## Na2SnSe3 (C2/m)
r2SCAN+rVV10 results
calculated direct band gap: 1.37 eV

## CuCdPd2O4 (P42/mmc)
DFT-r2SCAN results
largest atom-resolved magnetic moment: 0.43 μ_B
volume magnetization μ_0M: 0.08 T
magnitude of the spin polarisation P at the Fermi energy: 22 %
E(lowest non-FM order) − E(FM): 12 meV per magnetic atom